DFT results

Crystal, Space group, Case, Functional, Remark, Result
elementary step O2* → 2O* on Ir(111) with an O precoverage of 5.8 × 10¹⁴ atoms/cm², -, supercell area of 1.03 nm², harmonic transition-state theory on RPBE//rev-vdW-DF2, any barrier to entering the layer is left out, "base-10 logarithm of the reaction probability per incident gas molecule at 300 °C, if not blocked by the layer -1.7"
3C-carborundum, -, "P replacing Si (PSi), 1×10²⁰ cm⁻³ of defects in the +1 charge state, neglecting phonon-carrier scattering", HSE06 (partly with r2SCAN force constants) + T-matrix and Boltzmann transport, the same calculation in r2SCAN missed its lab check on dopants that give free carriers, lattice thermal conductivity at 300 K with defect scattering from the mass difference only 534 W/(m·K)
alpha-quartz silicon(IV) oxide, P3_221, "C-Ga pair (CSi–GaSi), charge 0, spin 1/2, about C1 symmetry, nucleus: Ga with 4 O at 1.77 to 1.95 Å, part of the defect, 3.55 Å from the atom with the most spin", r2SCAN on HSE06 geometries, the isotropic part lacks core polarization; in a test radical the isotropic part was over 25% off the all-electron value, ⁶⁹Ga isotropic hyperfine coupling 0.19 MHz; Ga-69 dipolar hyperfine constant A_dip (A∥ = A_iso + 2A_dip) 0.39 MHz
monoclinic HfO2, P21/c, "F on O's site next to a vacancy of O, on the O site with 3 Hf neighbours at a mean 2.08 Å and the O site with 3 Hf neighbours at a mean 2.08 Å, net spin 0 μB at charge +3 and 1 μB at charge +2", HISS, the pair isn't bound at some charges; such values missed their lab check, "Eem^vert (e⁻ capture, initial q = +3) 1.09 eV; vertical photoionization energy for electron emission from charge state +2 3.88 eV"